Calculations on the band of the umbrella of GeH3 bonded to Ge (mixed with the umbrella of GeH3 bonded to Si; one mode per cell) at the reacting site after the step Ge2H6(g) → GeH3* + GeH3* (at neighbouring atoms of two dimers in one row (bare Si and bare Ge)) on H/Si(001)-(2×1) (fully covered apart from the reacting sites) (lateral cell size 2.4 nm²) with r2SCAN+rVV10 (remark: the product may have lower forms) yield a harmonic wavenumber of 762 cm-1 and a harmonic wavenumber with D in place of H of 547 cm-1.